Simulation summary

Within r2SCAN meta-GGA, monoclinic RuW₂Ta (No. 12) is found to have a resistivity ρ at 300 K of 18 μΩ-cm. Within BEEF-vdW, monoclinic HSbS₂ (No. 12) is found to have an electron effective mass m* of 0.48 m_e. trigonal ScInK₂S₄ (No. 164) was studied in r2SCAN-L, where its volume per atom equals 23 Å³ per atom. Within AM05, triclinic HgAg₂Br₂I₂ (No. 1) (remark: without LO-TO splitting) is found to have a top zone-centre optical mode of 149 1/cm. monoclinic Ba₂Ga₃Si₃In₂ (No. 5) was studied in r2SCAN meta-GGA (remark: doubtful: it includes the strain energy of another functional's geometry), where its mixing enthalpy with respect to I4mm BaGa₃In and I4mm BaSi₃In equals 20.01 meV per atom. Ni3Sn4 (C2/m) (+2.4% shear strain between [010] and [100]) was studied in DFT (PBEsol), where its average DOS within approximately ±0.2 eV of the Fermi level equals 0.412 states/eV per atom, its strain energy equals 1.682 meV per atom and its τ_shear equals 1.274 GPa. Cs2SrCaCl6 (Fm-3m) was studied in PET-MAD-S 1.6+D3(BJ) (machine-learned potential), where its G_H equals 13.14 GPa, its Hill-averaged Young's modulus equals 33.68 GPa, its C11 equals 59.77 GPa, its C12 equals 8.74 GPa, its C44 equals 8.14 GPa and its Poisson's ratio (Voigt–Reuss–Hill average) equals 0.282. rhombohedral BiRbSTe (No. 160) was studied in rSCAN, where its theoretical minimum direct energy gap equals 1.759 eV.